| crystal | symmetry | method | atomic volume [Å^3/atom] |
|---|---|---|---|
| WSbBr | P-6m2, No. 187 | rev-vdW-DF2 | 22.2 |